First-principles data

According to r2SCAN, ZnCdMg$_{2}$O$_{4}$ in R$\bar{3}$m, #166 has an energy of formation of -2.18 eV/atom. At the HSE06 level, ordered In$_{0.25}$Ga$_{0.75}$P in P3m1, #156 (-2.4% isotropic strain within the (10$\bar{1}$0) plane) shows a volume of 21.0 Å³/atom. According to r2SCAN, AgLi$_{3}$Br$_{3}$I in Cm, #8 has an energy of formation of -1.43 eV/atom. According to evGW0@r2SCAN, Ca2SnGeTe4 in P2/m has a calculated smallest direct gap of 1.750 eV. At the PBEsol level, WRuIrCo in Pmmm shows a Poisson's ratio (Hill average) of 0.251, a longitudinal speed of sound in a polycrystal of 6.050 km/s, a transverse speed of sound in a polycrystal of 3.490 km/s and an elastic Debye temperature of 488.1 K. According to HISS, SnGa$_{2}$ZnO$_{6}$ in P$\bar{3}$m1, #164 has a calculated smallest direct gap of 2.078 eV. According to PBEsol, Cd$_{4}$ZnBeS$_{6}$ in Cm, #8 has a static permittivity of 9.4. At the PBEsol level, Ta3IrGa5 in P-62m shows a calculated band gap of 0.00 eV.